## Bi₂GaPd₈ [C2/m]
DFT-r2SCAN results
quadrupole coupling size (Bi): 140 MHz
highest NQR line (Bi): 23.0 MHz

## ThNiI [C2/m]
r2SCAN+rVV10 results
quadrupole coupling size (Th): 1213 MHz
highest NQR line (Th): 338 MHz
field gradient Vzz (I): 4.87 ×10²¹ V/m²
field gradient's asymmetry (I): 0.59
quadrupole coupling size (I): 81.0 MHz
highest NQR line (I): 22.9 MHz

## BeLuKS₃ [Cmcm]
DFT-r2SCAN results
quadrupole coupling size (Lu): 993 MHz
highest NQR line (Lu): 213 MHz
field gradient Vzz (Be): -0.41 ×10²¹ V/m²
field gradient's asymmetry (Be): 0.46
quadrupole coupling size (Be): 0.525 MHz
highest NQR line (Be): 0.272 MHz

## La2Ni9Sb [Cmmm]
DFT-r2SCAN results
quadrupole coupling size (Sb): 68.0 MHz
highest NQR line (Sb): 18.3 MHz

## MnMgSe₂ [R3̄m]
DFT-r2SCAN results
quadrupole coupling size (Mn): 0.317 MHz
highest NQR line (Mn): 0.094 MHz
field gradient Vzz (Se): -0.23 ×10²¹ V/m²
field gradient's asymmetry (Se): 0.63

## K2RuONCl5 [Pnma]
DFT-r2SCAN results
quadrupole coupling size (Ru): 45.0 MHz
highest NQR line (Ru): 13.4 MHz
field gradient Vzz (O): 7.71 ×10²¹ V/m²
field gradient's asymmetry (O): 0.04
quadrupole coupling size (O): 4.77 MHz
highest NQR line (O): 1.43 MHz

## TaHfInO₆ [P3̄1c]
DFT-r2SCAN results
quadrupole coupling size (Hf): 1418 MHz
highest NQR line (Hf): 304 MHz
field gradient Vzz (Ta): 13.7 ×10²¹ V/m²
field gradient's asymmetry (Ta): 0.00
quadrupole coupling size (Ta): 1049 MHz
highest NQR line (Ta): 225 MHz

## ScMo [Imma]
DFT-r2SCAN results
quadrupole coupling size (Mo): 0.907 MHz
highest NQR line (Mo): 0.258 MHz

## GaZr₄Ge [P4/mcc]
DFT-r2SCAN results
quadrupole coupling size (Ga): 29.0 MHz
highest NQR line (Ga): 14.5 MHz
field gradient Vzz (Ge): 13.7 ×10²¹ V/m²
field gradient's asymmetry (Ge): 0.00
quadrupole coupling size (Ge): 65.1 MHz
highest NQR line (Ge): 10.8 MHz

## La₂SrGe₆ [P6/mmm]
DFT-r2SCAN results
quadrupole coupling size (La): 6.39 MHz
highest NQR line (La): 1.37 MHz
field gradient Vzz (Ge): -8.68 ×10²¹ V/m²
field gradient's asymmetry (Ge): 0.08
quadrupole coupling size (Ge): 41.1 MHz
highest NQR line (Ge): 6.85 MHz

## In₂LaRbCl₆ [R3]
r2SCAN+rVV10 results
quadrupole coupling size (La): 20.5 MHz
highest NQR line (La): 4.39 MHz

## Zn₂AuLaGe [Imm2]
DFT-r2SCAN results
quadrupole coupling size (Ge): 20.3 MHz
highest NQR line (Ge): 3.33 MHz

## GaAuTi₂ [Cmmm]
DFT-r2SCAN results
quadrupole coupling size (Ga): 35.2 MHz
highest NQR line (Ga): 17.7 MHz

## MoV₂ [I4/mmm]
DFT-r2SCAN results
quadrupole coupling size (Mo): 0.338 MHz
highest NQR line (Mo): 0.101 MHz

## TiVIr6 [P4/mmm]
DFT-r2SCAN results
quadrupole coupling size (V): 0.387 MHz
highest NQR line (V): 0.083 MHz

## BaSc2Sb2 [I4/mmm]
r2SCAN+rVV10 results
quadrupole coupling size (Sc): 11.6 MHz
highest NQR line (Sc): 2.49 MHz
field gradient Vzz (Sb): 8.06 ×10²¹ V/m²
field gradient's asymmetry (Sb): 0.00
quadrupole coupling size (Sb): 106 MHz
highest NQR line (Sb): 31.7 MHz

## TiGeMoO6 [P-31c]
r2SCAN+U results
quadrupole coupling size (Ge): 3.03 MHz
highest NQR line (Ge): 0.504 MHz
field gradient Vzz (Mo): 15.2 ×10²¹ V/m²
field gradient's asymmetry (Mo): 0.01
quadrupole coupling size (Mo): 8.07 MHz
highest NQR line (Mo): 2.42 MHz

## KCaBr₃ (potassium calcium bromide) [Pnma]
r2SCAN+rVV10 results
quadrupole coupling size (Ca): 0.338 MHz
highest NQR line (Ca): 0.072 MHz

## LaCa₂SrTe₄ [P2/m]
r2SCAN+rVV10 results
quadrupole coupling size (La): 3.51 MHz
highest NQR line (La): 0.721 MHz

## Na₂OHF [P2₁/m]
r2SCAN+rVV10 results
quadrupole coupling size (H): 0.325 MHz
highest NQR line (H): 0.248 MHz
field gradient Vzz (F): -1.44 ×10²¹ V/m²
field gradient's asymmetry (F): 0.08

## Pd₉Ge₂Bi [P4/mmm]
DFT-r2SCAN results
quadrupole coupling size (Bi): 130 MHz
highest NQR line (Bi): 21.7 MHz

## HfU₂K₂Se₆ [C2/m]
r2SCAN+rVV10 results
quadrupole coupling size (Hf): 273 MHz
highest NQR line (Hf): 55.2 MHz

## IrBaGe [P2₁3]
DFT-r2SCAN results
quadrupole coupling size (Ge): 59.0 MHz
highest NQR line (Ge): 9.83 MHz

## CuKRbCl₄ [P2₁/m]
r2SCAN+U+rVV10 results
quadrupole coupling size (K): 1.63 MHz
highest NQR line (K): 0.862 MHz
field gradient Vzz (Cu): -24.0 ×10²¹ V/m²
field gradient's asymmetry (Cu): 0.17
quadrupole coupling size (Cu): 128 MHz
highest NQR line (Cu): 64.1 MHz